First-principles data

crystal & space group & case & theory & result \\
\hline
MgPb$_{2}$SnSe$_{4}$ & C2/m, no. 12 & pressurized to 3 GPa & M06-HF & theoretical band gap 4.43 eV \\
Co$_{4}$Pt & Immm, no. 71 & - & DFT-r2SCAN & density 12.05 g/cm³; mean distance to the nearest neighbour 2.447 Å; lattice constant a 2.622 Å; lattice constant b 3.477 Å; lattice constant c 13.02 Å; mean distance from the Pt site to its 12 nearest neighbours 2.626 Å \\